Computed values

1. La4 N2 S1 Se2 (space group C2/m): r²SCAN shifted to the HSE06 gap refractive index at long wavelengths 2.58, electronic permittivity 6.63, refractive index at 589 nm 2.82, birefringence at long wavelengths 0.104, birefringence at 589 nm 0.126, onset of direct absorption at 1 per μm 2.21 eV
2. Bi2 Cl7 Cs1 (space group Cmmm): r²SCAN shifted to the HSE06 gap + SOC refractive index at long wavelengths 2.20, electronic permittivity 4.83, refractive index at 589 nm 2.66, birefringence at long wavelengths 0.161, birefringence at 589 nm 0.722, onset of direct absorption at 1 per μm 2.11 eV
3. Ag1 Br4 K1 Li2 (space group I-42m): r²SCAN+rVV10 shifted to the HSE06 gap refractive index at long wavelengths 1.68, electronic permittivity 2.83, refractive index at 589 nm 1.71, birefringence at long wavelengths 0.028, birefringence at 589 nm 0.032, Abbe number 32
4. Ba2 O1 S1 (space group R-3m): r²SCAN+rVV10 shifted to the HSE06 gap refractive index at long wavelengths 2.07, electronic permittivity 4.29, refractive index at 589 nm 2.15, birefringence at long wavelengths 0.032, birefringence at 589 nm 0.032, Abbe number 16
5. Ba1 Se4 Sm2 (space group Pnma): r²SCAN+rVV10 shifted to the HSE06 gap refractive index at long wavelengths 2.51, electronic permittivity 6.31, refractive index at 589 nm 2.71, birefringence at long wavelengths 0.062, birefringence at 589 nm 0.083, onset of direct absorption at 1 per μm 2.74 eV
6. C<sub>15</sub>H<sub>14</sub>F<sub>3</sub>N<sub>3</sub>O<sub>3</sub> (space group P-1): r²SCAN+rVV10 shifted to the HSE06 gap refractive index at long wavelengths 1.65, electronic permittivity 2.71, refractive index at 589 nm 1.67, birefringence at long wavelengths 0.278, birefringence at 589 nm 0.305, Abbe number 33
7. SrCdOSe (space group P63mc): r²SCAN shifted to the HSE06 gap refractive index at long wavelengths 2.19, electronic permittivity 4.79, refractive index at 589 nm 2.33, birefringence at long wavelengths 0.070, birefringence at 589 nm 0.113, onset of direct absorption at 1 per μm 2.48 eV
8. CrCl2 (space group P21/c): r²SCAN+U shifted to the HSE06 gap refractive index at long wavelengths 1.82, electronic permittivity 3.32, refractive index at 589 nm 1.86, birefringence at long wavelengths 0.098, birefringence at 589 nm 0.107, Abbe number 26
9. I4 Rb1 Tl3 (space group Cmmm): r²SCAN+rVV10 shifted to the HSE06 gap refractive index at long wavelengths 2.19, electronic permittivity 4.78, refractive index at 589 nm 2.33, birefringence at long wavelengths 0.004, birefringence at 589 nm 0.006, Abbe number 11
10. TiOF (space group P2/m): r²SCAN+U shifted to the HSE06 gap refractive index at long wavelengths 2.39, electronic permittivity 5.70, refractive index at 589 nm 3.21, birefringence at long wavelengths 0.762, birefringence at 589 nm 1.841, onset of direct absorption at 1 per μm 1.71 eV
11. Ga1 Ir1 O6 Y1 (space group P-31c): r²SCAN shifted to the HSE06 gap refractive index at long wavelengths 2.55, electronic permittivity 6.53, refractive index at 589 nm 3.59, birefringence at long wavelengths 0.266, birefringence at 589 nm 1.183, onset of direct absorption at 1 per μm 1.99 eV
12. CaMn2Si4O12 (space group P1): r²SCAN+U shifted to the HSE06 gap refractive index at long wavelengths 1.77, electronic permittivity 3.15, refractive index at 589 nm 1.83, birefringence at long wavelengths 0.144, birefringence at 589 nm 0.188, onset of direct absorption at 1 per μm 2.62 eV
13. Br8 Li2 Np1 Sn1 (space group P-1): r²SCAN+rVV10 shifted to the HSE06 gap refractive index at long wavelengths 2.02, electronic permittivity 4.08, refractive index at 589 nm 2.13, birefringence at long wavelengths 0.138, birefringence at 589 nm 0.226, onset of direct absorption at 1 per μm 1.92 eV
14. K2 O18 Te4 U3 (space group P-1): r²SCAN shifted to the HSE06 gap refractive index at long wavelengths 1.99, electronic permittivity 3.95, refractive index at 589 nm 2.04, birefringence at long wavelengths 0.165, birefringence at 589 nm 0.159, Abbe number 23
15. Ba1 Ca2 O12 Y6 (space group P-6): r²SCAN shifted to the HSE06 gap refractive index at long wavelengths 1.92, electronic permittivity 3.70, refractive index at 589 nm 1.95, birefringence at long wavelengths 0.024, birefringence at 589 nm 0.026, Abbe number 43
16. Mn1 Na1 O4 P1 (space group Cmcm): r²SCAN+U shifted to the HSE06 gap refractive index at long wavelengths 1.66, electronic permittivity 2.76, refractive index at 589 nm 1.68, birefringence at long wavelengths 0.024, birefringence at 589 nm 0.026, Abbe number 63 [expt.: Mn1 Na1 O4 P1 (natrophilite, Pnma): refractive index 1.674 (at 589 nm, middle principal value)]
17. C<sub>21</sub>H<sub>15</sub>NS (space group P-1): r²SCAN+rVV10 shifted to the HSE06 gap refractive index at long wavelengths 1.96, electronic permittivity 3.83, refractive index at 589 nm 2.09, birefringence at long wavelengths 0.477, birefringence at 589 nm 0.662, Abbe number 7.0
18. Bi2 O2 S1 (space group Pnnm): r²SCAN shifted to the HSE06 gap refractive index at long wavelengths 2.95, electronic permittivity 8.70, refractive index at 589 nm 3.28, birefringence at long wavelengths 0.227, birefringence at 589 nm 0.325, onset of direct absorption at 1 per μm 2.62 eV
19. Co1 O6 Pd1 Sr2 (space group P-1): r²SCAN+U shifted to the HSE06 gap refractive index at long wavelengths 3.34, electronic permittivity 11.2, refractive index at 589 nm 2.83, birefringence at long wavelengths 0.780, birefringence at 589 nm 0.868, onset of direct absorption at 1 per μm 0.86 eV
20. Ba1 H6 Ni1 (space group R-3m): r²SCAN shifted to the HSE06 gap refractive index at long wavelengths 2.09, electronic permittivity 4.35, refractive index at 589 nm 2.20, birefringence at long wavelengths 0.022, birefringence at 589 nm 0.032, Abbe number 12
21. Cs2ReF6 (space group P-3m1): r²SCAN shifted to the HSE06 gap refractive index at long wavelengths 1.55, electronic permittivity 2.42, refractive index at 589 nm 1.57, birefringence at long wavelengths 0.019, birefringence at 589 nm 0.020, Abbe number 74
22. CsNaV2Br8 (space group R-3): r²SCAN+U+rVV10 shifted to the HSE06 gap refractive index at long wavelengths 1.82, electronic permittivity 3.32, refractive index at 589 nm 1.88, birefringence at long wavelengths 0.008, birefringence at 589 nm 0.010, Abbe number 16
23. Ca1 Ir1 O6 Pt1 (space group P-31c): r²SCAN shifted to the HSE06 gap refractive index at long wavelengths 2.79, electronic permittivity 7.78, refractive index at 589 nm 3.09, birefringence at long wavelengths 0.456, birefringence at 589 nm 1.424, onset of direct absorption at 1 per μm 1.70 eV
24. Li1 O8 Tb1 W2 (space group P2/c): r²SCAN shifted to the HSE06 gap refractive index at long wavelengths 2.08, electronic permittivity 4.32, refractive index at 589 nm 2.13, birefringence at long wavelengths 0.101, birefringence at 589 nm 0.109, Abbe number 31